Computed values

Q: What does Boltzmann equation in r2SCAN, with Ho's mass set to 40.1 give for HoGaO3 [Pnma] (temperature: 300, mass of: Ho, mass: 40.1)?
A: The orientation-averaged phonon thermal conductivity at 300 K from the Boltzmann transport equation using r²SCAN and a modified mass for one element is 7.96 W/(m K), the r2SCAN Boltzmann-transport lattice thermal conductivity κ_l along the best-conducting direction at 300 K after mass substitution on one element is 8.25 W/(m K), the r2SCAN BTE phonon thermal conductivity κ_ph in the direction of poorest heat conduction at 300 K, with one element assigned a different mass is 7.52 W/(m K), the ratio of maximum to minimum directional lattice thermal conductivity at 300 K from the Boltzmann transport equation with r2SCAN and an altered atomic mass for one element is 1.10, the direction-averaged κ_L at 300 K without isotope scattering (r2SCAN phonon BTE, modified atomic mass for one element) is 7.99 W/(m K) and the r²SCAN BTE mode-averaged phonon linewidth normalized by frequency at 300 K with mass substitution on one element is 1.99 %.

In experiments on NSc (Fm-3m), the density is 4.21 g/cm³ (B1) and the cohesive energy is 6.7 eV per atom (rock-salt).
Task: estimate the r²SCAN result for rocksalt NSc.
Answer: D_calc 4.30 g cm⁻³, formation energy with respect to competing phases -280 meV/atom and cohesive energy of the solid 6.59 eV per atom

Q: What does r²SCAN give for delafossite AgInO2?
A: The D_calc is 7.17 g cm⁻³, the formation energy with respect to competing phases is -31 meV/atom and the cohesive energy of the solid is 3.98 eV per atom.

Task: estimate the r²SCAN result for a (111)-oriented CRu3Zr surface [Pm-3m, no. 221].
Answer: workfunction 5.01 eV

As measured, AgGaSe4Sn (tetragonal) has a density of 5.419 g/cm³ (calculated from X-ray cell).
Q: What does HSE06+D3 give for AgGaSe4Sn [I-4, no. 82]?
A: The theoretical direct band gap is 1.88 eV, the D_calc is 5.65 g cm⁻³ and the formation energy with respect to competing phases is 18 meV/atom.

Task: estimate the r²SCAN result for the (21-30) surface of Hf2ZrN [P63/mmc].
Answer: surface energy γ 1.98 J/m2

Q: What does r²SCAN give for Ba2O6SrTe [R-3, no. 148] (gap: HSE06, wavelength: 180, thickness: 500)?
A: The theoretical Kane parameter E_p for the transition across the lowest direct bandgap is 0.00 eV.

Q: What does r²SCAN give for a (0001)-oriented PbS2Ta surface [P-6m2, no. 187]?
A: The surface energy γ is 0.41 J/m2.